First-principles data

Formula & Symmetry & Case & Functional & Remark & Result \\
\hline
Ni2Si & Pnma & interstitial Br, Br takes a site of Si and pushes that atom out, under 1 bar each of HBr and H2, if no compound forms & r²SCAN+rVV10 on rescaled r²SCAN geometries & not checked against measurements; the whole cell distorts with the interstitial, so it may depend much on the cell's size; the small cell strains the interstitial, raising its energy & log10 of the equilibrium concentration of dissolved Br in atoms per host atom at 100 °C -114.0; log10 of the equilibrium concentration of dissolved Br in atoms per host atom at 400 °C -65.4; log10 of the equilibrium concentration of dissolved Br in atoms per host atom at 800 °C -42.8 \\
reaction Ru(chd)(CO)3* → Ru(cyclo[CH2CHCHCHCHCH])(CO)3* + H* on Al-terminated RuAl(100) precovered with 6.2 CH3 per nm² & - & 1.61 nm² cell, chd: 1,3-cyclohexadiene & r²SCAN+rVV10//rev-vdW-DF2 & the same calculation in rev-vdW-DF2 missed its lab check on clean surfaces' barriers; the barrier may be too high, as the path starts above the reactants' lowest state & ETS − EIS, with the adsorbed reactant as initial state 2.34 eV; ETS relative to the gas-phase reactant 1.44 eV \\
TiSi2 & Cmcm & Re migration by the interstitial mechanism, axes a < c < b & r2SCAN & - & Re magnetic moment at the saddle point 0 μB; transition-state relaxation volume 28.9 Å³; d_min(Re-Si) at the TS 2.29 Å; d_min(Re-Ti) at the TS 2.64 Å \\
amorphous InGaZnO4 with 6.9 OH per nm² & - & band of the In-O stretch of OH bonded to Ga and In (mixed with the Ga-O stretch of OH bonded to Ga and In; one mode per cell) at the reacting site before the step O-H* + O-AlMe2* → (O)2AlMe* + CH4 (earlier: AlMe3 monomer binds at O-H and loses Me as CH4), 1.2 nm² cell & r²SCAN+rVV10 & one small patch, and a learned potential made the glass & avg. bond length (stretching bonds) 2.101 Å \\
reaction Al(dmap)* → Al* + dmap* on Al-terminated Ni2Al3(10-11) & - & dmap: 1-dimethylamino-2-propoxide & harmonic transition-state theory on rev-vdW-DF2 & this method missed its lab check on barriers; DFT didn't follow the whole path & log10 of the rate constant of the forward reaction in s⁻¹ at 200 °C 5.5; log10 of the rate constant of the forward reaction in s⁻¹ at 300 °C 6.8; log10 of the rate constant of the forward reaction in s⁻¹ at 400 °C 7.7; log10 of the backward rate constant in site⁻¹ s⁻¹ at 300 °C and unit coverages 3.8 \\
WC & P-6m2 & Bi migration by the vacancy mechanism, on W's site, paired with a vacancy of W, rich limits set by the pure elements or spontaneous vacancies, ignoring other compounds & PBEsol on r²SCAN geometries & the same calculation in r2SCAN missed its lab check; diffusion in real samples may be far faster & activation energy for diffusion including vacancy formation in the tungsten-rich limit 10.04 eV; activation energy for diffusion including vacancy formation in the carbon-rich limit 9.55 eV \\
In-Ga-Zn oxide (amorphous, 2:1:3 metal atomic ratio) & - & O atom (bonded to 2 In, 1 Ga and 1 Zn; 3.44 Å from the defect) at interstitial H (charge +1; as a hydroxyl; nearest metals In at 2.5 Å, In at 2.6 Å, Ga at 2.6 Å, Zn at 2.7 Å and In at 2.7 Å) & r2SCAN & such values missed their lab check; a learned potential made the glass & ¹⁷O quadrupolar coupling constant C_Q 2.68 MHz; asymmetry parameter η of the electric field gradient tensor 0.76 \\
a-Ga-Zn-O (cation ratio Ga:Zn = 1:5) & - & Ga atom (neighbours O at 1.86, 1.87 and 1.88 Å; nearest metal Zn at 2.68 Å; 1.86 Å from the defect) with the most spin in its sphere at an O vacancy holding one H (charge 0; as H on metal; the missing O was bonded to 1 Ga and 3 Zn; nearest metals Zn at 1.6 Å, Ga at 1.9 Å, Zn at 2.3 Å, Zn at 2.3 Å and Ga at 3.2 Å) & LAK on r²SCAN geometries & not checked against measurements; a learned potential made the glass; it may ionize in a larger cell; the isotropic part lacks core polarization; this form is never the stable one in HSE06 & ⁶⁹Ga Fermi-contact hyperfine constant 2822 MHz; smallest-magnitude principal value of the ⁶⁹Ga hyperfine tensor 2751 MHz; principal value of A(⁶⁹Ga) with the second-largest magnitude 2755 MHz; ⁶⁹Ga hyperfine coupling Azz (largest-magnitude principal value) 2959 MHz \\
In-Ga-Zn oxide (amorphous, 2:1:1 metal atomic ratio) & - & O atom (bonded to 2 In and 1 Ga; 3.18 Å from the defect) at an O vacancy with one H 3.7 Å away (charge -1; as H on metal; the missing O was bonded to 1 In, 1 Ga and 1 Zn; the metals nearest to the vacant site are In at 2.2 Å, In at 2.6 Å, Ga at 3.3 Å, Zn at 3.6 Å and Ga at 3.8 Å) & r2SCAN & such values missed their lab check; a learned potential made the glass; it may ionize in a larger cell; metals trap two of the electrons, and in HSE06 such forms are almost never as stable as charge +1; includes a lasting rearrangement of the glass & ¹⁷O quadrupolar coupling constant C_Q 4.59 MHz; asymmetry parameter η of the electric field gradient tensor 0.60 \\
a-In-Zn-O (cation ratio In:Zn = 5:1) & - & O atom (bonded to 4 In; 2.52 Å from the defect) at an O vacancy (charge +2; the missing O was bonded to 4 In; nearest metals In at 2.0 Å, In at 2.5 Å, In at 2.9 Å, In at 3.0 Å and Zn at 3.2 Å) & r2SCAN & such values missed their lab check; a learned potential made the glass; includes a lasting rearrangement of the glass & ¹⁷O quadrupolar coupling constant C_Q 2.05 MHz; asymmetry parameter η of the electric field gradient tensor 0.52 \\
Si2Cl6 adsorbed on the Si-terminated NiSi2(111) surface pre-covered by 7.8 Cl nm⁻² & - & 1.15 nm² of surface per periodic cell & optB88-vdW//rev-vdW-DF2 & the same calculation in rev-vdW-DF2 missed its lab check on clean surfaces & ΔE_ads (negative for stable adsorption) -0.54 eV; coverage-induced change in adsorption energy from the clean surface (positive if weaker) 0.12 eV \\
rocksalt MgO with 4 Mg replaced by Be in a supercell of 16 formula units & - & one quasi-random cell, (001) film clamped to the lattice of NbN, space group P1, pseudocubic axes a ≤ b & PBEsol & not checked against measurements; the rock-salt cell is far from its ideal form; the film keeps a shear from its dopants' order; includes local shifts around the defects & point-charge polarization with formal ionic charges 4.5 μC/cm² \\
ZnS (zinc sulphide) & F-43m & substitutional F on the S site at the (111) intrinsic stacking fault, charge state +1 & PBEsol on r²SCAN geometries & not checked against measurements & dopant segregation energy at the site closest to the fault plane, taken from the side of the polar fault with the lower dopant energy, negative values meaning segregation is favored -0.012 eV; dopant segregation energy at the most favorable site near the fault, taken from the side of the polar fault with the lower dopant energy, negative values meaning segregation is favored -0.026 eV \\
oxygen vacancy (V_O) close to the interface between amorphous SiO2 and amorphous InGaZnO4 (model 2) & - & 0.5 Å into the amorphous InGaZnO4 from interface 2, total charge 0, reaction: the O vacancy + H2 → 2 H on its cations & HSE06 + transition-state theory with a kT/h prefactor & one path at one site in one model; not checked against measurements & decadic logarithm of the forward rate constant in 1/s, corrected for zero-point energy, at 125 °C -2.0; decadic logarithm of the forward rate constant in 1/s, corrected for zero-point energy, at 400 °C 4.3; log10 kr (s⁻¹, ZPE-corrected, T = 125 °C) -13.5; log10 kr (s⁻¹, ZPE-corrected, T = 400 °C) -2.5 \\
a-In-Zn-O (cation ratio In:Zn = 1:1) & - & O atom (bonded to 3 In and 1 Zn at 2.07 to 2.20 Å), defect-free, melt-quenched sample 5 & r2SCAN & such values missed their lab check; a learned potential made the glass & ¹⁷O quadrupolar coupling constant C_Q -2.34 MHz; asymmetry parameter η of the electric field gradient tensor 0.29 \\
Ca-doped GaAs (F-43m, 6.25% of Ga sites substituted, 1.4×10²¹ cm⁻³) & - & neutral dopants arranged periodically, fixed undoped r2SCAN cell, without spin-orbit interaction & LAK on r²SCAN geometries & not checked against measurements & EV − EF 0.225 eV; EC − EF 1.646 eV \\
Ti (titanium) & P6_3/mmc & chlorine interstitial, in equilibrium with Cl2 at 1 bar, compound phases excluded & RPBE on rescaled r²SCAN geometries & not checked against measurements & log10 of the equilibrium concentration of dissolved Cl in atoms per host atom at 100 °C -5.4; log10 of the equilibrium concentration of dissolved Cl in atoms per host atom at 400 °C -5.2; log10 of the equilibrium concentration of dissolved Cl in atoms per host atom at 800 °C -5.0 \\
bare (100) surface of TiN & - & ordered monolayer of C6H6O (R-OH → RO* + ½ H2, R = phenyl), coverage 3.2 molecules nm⁻², 2 per surface cell & r²SCAN+rVV10 on rev-vdW-DF2 geometries & this kind of calculation missed its lab check; such changes were mostly too negative; a ring has leant over, and binds through its carbons & work function shift relative to the uncoated surface 1.08 eV \\
ordered Hf0.5Zr0.5O2 & Pc & complex of an aluminum-for-zirconium substitution and an aluminum-for-zirconium substitution, polar orthorhombic phase, Hf and Zr in alternate (001) planes, charge -1, spin 1/2, about C1 symmetry, nucleus: Zr with 7 O at 2.04 to 2.32 Å, 3.55 Å from the atom with the most spin & DD-PBE0 on HSE06 geometries & this charge is never the stable one; the isotropic part is numerically unsure by about 3 MHz; the isotropic part lacks core polarization & isotropic component of the ⁹¹Zr hyperfine tensor 4.24 MHz \\
the reaction CoH(PF3)3* → CoH(PF3)2* + PF3* on Co(0001) & - & - & harmonic transition-state theory on r²SCAN+rVV10//rev-vdW-DF2 & the same calculation in rev-vdW-DF2 missed its lab check on barriers & log10 of the rate constant of the forward reaction in s⁻¹ at 200 °C 6.6; log10 of the rate constant of the forward reaction in s⁻¹ at 300 °C 7.6; log10 of the rate constant of the forward reaction in s⁻¹ at 400 °C 8.4; log10 of the backward rate constant in site⁻¹ s⁻¹ at 300 °C and unit coverages 6.9 \\
TiO2 (anatase, 16 f.u.) with Dy on 1 of the Ti sites and 1 H in interstitial positions & - & zero-stress geometry in Pm, lowest-energy atomic arrangement found, directions of the perfect anatase cell, taking a ≤ b & PBEsol & not checked against measurements & length of lattice vector a 3.790 Å; b 3.795 Å; lattice parameter c 9.739 Å; V/f.u. 35.02 Å³; max. cell-angle deviation from 90° 0.4 degrees \\
single-layer α-In2Se3-structured AlGaSe3 with atomic planes Se/Al/Se/Ga/Se from the bottom up & - & reversed form, fourfold metal above, in the cell of the polar form with fourfold metal below & HSE06 on r²SCAN+rVV10 geometries & not checked against measurements & relative energy with respect to the polar structure -370.30 meV per 5-atom cell; vacuum-to-vacuum electrostatic potential step (top minus bottom) 1.803 V \\
SiH2N(CH3)2 adsorbed on Mo/Si-terminated tetragonal MoSi2(110) & - & - & RPBE//rev-vdW-DF2 & the same calculation in rev-vdW-DF2 missed its lab check & formation energy referenced to gas-phase CH4, NH3, SiH4 and H2 1.64 eV \\
clean Si-Co-Si trilayer-terminated CoSi2(111) & - & surface Si atom (bonded to 3 Co and 2 Si, and to Br and Ti of the adsorbate; 0.1 Å below the adsorbate-free surface's top heavy atom) beside reacted TiBr4 (split into Br3Ti (on Co and Si) and Br (on Co and Si)), adsorbed at an areal density of 0.91/nm² & RPBE ΔSCF on r²SCAN+rVV10 geometries & its lab check passed, but had no case like this; other products may be lower & binding energy of the Si 2p3/2 photoemission line (zero at the Fermi level, calibrated using one measured line) 99.54 eV; XPS chemical shift of Si 2p3/2 from the substrate component 0.04 eV \\